We ran LAK on r2SCAN geometries on an O atom (bonded to 3 In and 1 Ga; 3.63 Å from the defect) at an O vacancy (charge +2; the missing O was bonded to 3 In and 1 Ga; nearest metals Ga at 2.1 Å, In at 2.3 Å, In at 2.6 Å, In at 2.6 Å and Ga at 3.3 Å) in low-density amorphous InGaZnO4 (5.53 g/cm³) (remark: such values missed their lab check; a learned potential made the glass; includes a lasting rearrangement of the glass) and found that its quadrupole coupling C_Q of ¹⁷O is 1.50 MHz. We ran r2SCAN with semicore states on an O atom (bonded to 1 In, 1 Ga and 1 Zn at 1.81 to 2.23 Å) in a-InGaZnO (In:Ga:Zn = 4:2:3) (undefected host, quenched structure no. 4) (remark: such values missed their lab check; a learned potential made the glass) and found that its quadrupole coupling C_Q of ¹⁷O is 4.56 MHz. When an O atom (bonded to 3 In and 1 Ga; to 1 In, 1 Ga and 1 Zn without the defect; 3.98 Å from the defect) at interstitial H (charge -1; as H on metal; nearest metals Zn at 1.7 Å, In at 1.9 Å, Ga at 2.4 Å, Zn at 3.2 Å and In at 3.3 Å) in a-InGaZnO (In:Ga:Zn = 3:1:2) is calculated with r²SCAN (remark: such values missed their lab check; a learned potential made the glass; usually not the lowest form at this charge), the quadrupole coupling C_Q of ¹⁷O is 2.17 MHz and the field-gradient asymmetry η is 0.48. We ran r²SCAN on an O atom (of a hydroxyl; neighbours Ga at 1.91 Å (which has 5 O), In at 2.24 Å (6 O); H at 0.967 Å; 0.97 Å from the defect) at an O vacancy holding two H (charge +2; as one H on metal and a hydroxyl; the missing O was bonded to 2 In and 1 Zn; nearest metals In at 1.9 Å, Zn at 2.3 Å, In at 2.6 Å, Ga at 2.9 Å and Ga at 3.3 Å) in a-InGaZnO (In:Ga:Zn = 3:2:1) (remark: such values missed their lab check; a learned potential made the glass) and found that its quadrupole coupling C_Q of ¹⁷O is -7.61 MHz and its field-gradient asymmetry η is 0.77. We ran HSE06 on r2SCAN geometries on an O atom (bonded to 3 Ga; 3.09 Å from the defect) at an O vacancy holding one H (charge +1; as H on metal; the missing O was bonded to 1 In, 2 Ga and 1 Zn; nearest metals Ga at 1.8 Å, In at 2.0 Å, Ga at 2.5 Å, Zn at 2.6 Å and Ga at 3.7 Å) in a-InGaZnO (In:Ga:Zn = 1:2:1) (remark: such values missed their lab check; a learned potential made the glass) and found that its quadrupole coupling C_Q of ¹⁷O is 5.67 MHz. We ran HSE06 on r2SCAN geometries on an O atom (bonded to 3 Zn at 1.86 to 1.88 Å) in a-InGaZnO (In:Ga:Zn = 1:1:4) (undefected host, quenched structure no. 2) (remark: such values missed their lab check; a learned potential made the glass) and found that its quadrupole coupling C_Q of ¹⁷O is 4.86 MHz. When an O atom (bonded to 1 In and 2 Ga at 1.84 to 2.12 Å) in amorphous ternary oxide containing indium and gallium in a mole ratio of 1 to 1 (undefected host, quenched structure no. 1) is calculated with LAK on r2SCAN geometries (remark: such values missed their lab check; a learned potential made the glass), the quadrupole coupling C_Q of ¹⁷O is 3.42 MHz. When an O atom (bonded to 2 In and 2 Zn at 2.08 to 2.12 Å) in amorphous ternary oxide containing indium and zinc in a mole ratio of 1 to 3 (undefected host, quenched structure no. 2) is calculated with r2SCAN with semicore states (remark: such values missed their lab check; a learned potential made the glass), the quadrupole coupling C_Q of ¹⁷O is 3.42 MHz. When an O atom (bonded to 3 Ga; 3.30 Å from the defect) at interstitial H (charge +1; as a hydroxyl; nearest metals Ga at 2.5 Å, Ga at 2.6 Å, Ga at 2.6 Å, Ga at 3.2 Å and Ga at 3.3 Å) in amorphous Ga2O3 is calculated with r²SCAN (remark: such values missed their lab check; a learned potential made the glass), the quadrupole coupling C_Q of ¹⁷O is 3.21 MHz and the field-gradient asymmetry η is 0.65. We ran LAK on r2SCAN geometries on an O atom (bonded to 4 In; 3.25 Å from the defect) at interstitial H (charge -1; as H on metal; nearest metals Zn at 1.7 Å, In at 2.0 Å, Zn at 2.7 Å, In at 2.8 Å and In at 3.2 Å) in amorphous ternary oxide containing indium and zinc in a mole ratio of 2 to 1 (remark: such values missed their lab check; a learned potential made the glass; usually not the lowest form at this charge) and found that its quadrupole coupling C_Q of ¹⁷O is 3.97 MHz. When an O atom (bonded to 2 In, 1 Ga and 1 Zn; 3.00 Å from the defect) at interstitial H (charge -1; as H on metal; nearest metals Zn at 1.8 Å, In at 2.0 Å, In at 2.1 Å, Zn at 3.2 Å and In at 3.3 Å) in a-InGaZnO (In:Ga:Zn = 10:1:1) is calculated with LAK on r2SCAN geometries (remark: such values missed their lab check; a learned potential made the glass; usually not the lowest form at this charge; the sign means little, as η is near 1), the quadrupole coupling C_Q of ¹⁷O is -2.47 MHz. We ran HSE06 on r2SCAN geometries on an O atom (bonded to 2 In and 2 Zn; 2.69 Å from the defect) at an O vacancy holding one H (charge +1; as H on metal; the missing O was bonded to 2 In and 1 Zn; nearest metals In at 1.8 Å, Zn at 1.9 Å, In at 2.1 Å, In at 3.3 Å and Zn at 3.4 Å) in a-InGaZnO (In:Ga:Zn = 3:1:1) (remark: such values missed their lab check; a learned potential made the glass; includes a lasting rearrangement of the glass) and found that its quadrupole coupling C_Q of ¹⁷O is -2.41 MHz.